Calculated properties

We ran HSE06+D3 on berthierite (FeSb2S4) (remark: D3 may have made this false; in its own antiferromagnetic order) and found that its magnetic moment per atom is 0.0 μ_B/atom. When cesium tetrachloromercurate (Pnma) is calculated with rev-vdW-DF2, the G_iso is 3.56 GPa, the isotropic Young's modulus is 9.74 GPa, the orientation-averaged Poisson's ratio is 0.365, the C11 is 33.9 GPa, the C12 is 8.4 GPa and the C13 is 7.2 GPa.